Compound; Space group; System; Theory; Remark; Result; measured
BiGd4O4Sb; P4/mmm; superlattice with 1/1 periodicity; MACE-MPA-0 (machine-learned potential); -; volume 20.8 Å³ per atom; -
MnCo3Al2Ga2; P4mm; 2 + 2 superlattice; MS2; -; "density of states within about 0.4 eV of the Fermi level 0.374 states/eV per atom; spin polarisation near the Fermi level 7.98 %; largest spin moment on one atom 2.292 μB"; -
Co6NbTa; P4/mmm; superlattice with 1/1 periodicity; PET-OMat-S (machine-learned potential); -; bulk modulus 212 GPa; -
NaCl-type zinc telluride; -; -; r2SCAN; -; "density 6.812 g/cm³; mean distance to the nearest neighbour 2.865 Å; lattice constant a 5.730 Å; mean distance from Zn to its 6 nearest neighbours 2.865 Å"; ZnTe (zincblende, F-43m): density = 5.72 g/cm³ (300 K)
NbMoRu2Co2; P-6m2; 1 + 1 superlattice; LAK; -; energy of formation 0.08 eV per atom; -
AlCo4Nb; Pmma; superlattice with 2/2 periodicity; PBEsol; -; "density 8.274 g/cm³; mean distance to the nearest neighbour 2.440 Å; lattice constant a 4.667 Å; lattice constant b 4.618 Å; lattice constant c 6.622 Å; mean distance from Al to its 16 nearest neighbours 2.754 Å"; -
Ni3Pt; I4/mmm; -; HSE06; -; net moment 0.77 μB per atom; Ni0.75Pt0.25 (alloy): saturation moment per atom = 0.44 μB
HfZrNb2; Cmm2; -; r2SCAN; -; "lattice constant a 3.359 Å; lattice constant b 5.041 Å; lattice constant c 9.594 Å; density 9.314 g/cm³; mean distance to the nearest neighbour 2.796 Å; mean distance from Zr to its 14 nearest neighbours 3.252 Å"; -
AlInRh2; Fm-3m; superlattice with 1/1 periodicity; PBEsol+DMFT; -; "largest lasting moment of a d shell in the paramagnet 0.065 μB; largest instantaneous moment of a d shell 1.131 μB; mass enhancement of the quasiparticles 1.110"; -
CdSiSr2; Amm2; -; r2SCAN; -; "density 4.114 g/cm³; mean distance to the nearest neighbour 3.051 Å; lattice constant a 4.550 Å; lattice constant b 4.725 Å; lattice constant c 11.86 Å; mean distance from Cd to its 2 nearest neighbours 2.728 Å"; -
MgMnO8W2; P2; superlattice with 1/1 periodicity; r2SCAN+rVV10; not the ground state; net moment 0.42 μB per atom; -
Pd2AlGa; P4/mmm; 2 + 2 superlattice; LDA; -; density of states within about 0.4 eV of the Fermi level 0.330 states/eV per atom; -
GeNiPdPt2Si; P3m1; superlattice with 2/2 periodicity; PBEsol; -; density of states within about 0.4 eV of the Fermi level 0.339 states/eV per atom; -
B4NbRe2V; Amm2; -; PET-OMAD-S (machine-learned potential); -; volume 9.9 Å³ per atom; -
BiBr2SbSr4; P2_1/m; superlattice with 2/2 periodicity; r2SCAN; -; volume 37.5 Å³ per atom; -
Mo2Se4Te4TiV; P3m1; superlattice with 1/1 periodicity; rev-vdW-DF2; -; energy of formation -0.54 eV per atom; -